1. Ga₃NPAs (No. 156), neutral V_P defect (site 1 of 2), 48-atom supercell, referenced to the pure elements: MACE-MPA-0 (machine-learned potential) defect formation energy 2.3 eV
2. Au4InBiSb2 (I4/mmm), neutral Sb vacancy, 32-atom cell, from the pure elements: PET-MAD-S 1.6 (machine-learned potential) defect formation energy 0.3 eV
3. Ca3IrSn3 (P-1), neutral Ca vacancy (8-fold site), 28-atom cell, from the pure elements: PBEsol defect formation energy 2.9 eV
4. Hf₂ZrNbN₄ (No. 119), neutral V_N defect (next to 3 Hf, 1 Nb and 2 Zr), 32-atom supercell, referenced to the pure elements: r²SCAN (remark: doubtful) defect formation energy 3.1 eV